Within PBE0, Ba₃₁O₃₁HBr (space group Cm) is found to have a formation energy of -2.54 eV/atom.

Within r2SCAN+rVV10, AgLiF₄ (space group C2/c) is found to have a formation energy of -1.93 eV/atom.